According to r²SCAN, Ac2Hg5 in Cmcm has an E_form of -0.5 eV atom⁻¹.